Simulation summary

MnCoSi in Pnma, (100) slab, 11.2 Å thin film
functional: DFT (LDA)
theoretical band-gap energy: 0.00 eV

vacancy-ordered double perovskite Rb2PdCl6
functional: LDA+SOC
electron effective mass: 0.65 m_0